Simulation summary

compound; system; theory; largest F–Nb–F bond angle [°]
gaseous Nb(tBu)F4⁻; doublet, anion of: (tert-butyl)tetrafluoroniobium; ωB97X-D3(BJ); 177